DFT results

Calculations on CeRh2O5 in Pnma, #62 with HSE06 yield a calculated lowest direct bandgap of 1.97 eV, a calculated band gap including spin-orbit coupling of 1.83 eV and a calculated minimum direct band gap with spin-orbit coupling of 1.83 eV. Calculations on CaGaB3O7 in Cmme with r2SCAN yield a calculated lowest direct bandgap of 5.68 eV.